(Zn, Si) co-doped layered hexagonal GaN with 16.7% Zn and 16.7% Si on the cation sites, layers held flat, in-plane cell vectors of the wurtzite phase's (0001) plane scaled by 0% biaxial strain, one special quasi-random Ga32Zn8Si8N48 cell
functional: r2SCAN+rVV10
average QTAIM atomic charge of Ga: 1.69 e
average QTAIM atomic charge of Zn: 1.13 e
average QTAIM atomic charge of Si: 3.13 e
average QTAIM atomic charge of N: -1.84 e

zinc blende GaN co-doped with 16.7% Sr and 16.7% Sn on the cation sites, zero stress, one Ga32Sr8Sn8N48 special quasirandom structure (SQS)
functional: r2SCAN+rVV10
average QTAIM atomic charge of Ga: 1.61 e
average QTAIM atomic charge of Sn: 1.96 e
average QTAIM atomic charge of Sr: 1.45 e
average QTAIM atomic charge of N: -1.64 e